Computed values

DFT (r2SCAN) gives Np(BH4)3 (Fm-3c) a saturation magnetization of 0.26 T.

r2SCAN+rVV10 gives La8As3NS3 (R-3m) a saturation magnetization of 0.035 T and a spin polarisation at the Fermi level of -14 %.

DFT (r2SCAN) gives Mn2Au6In (C2/m) a saturation magnetization of 0.63 T and a spin polarisation at the Fermi level of -21 %.

DFT (r2SCAN) predicts that K2BaNpF8 (I-4m2) has a saturation magnetization of 0.17 T.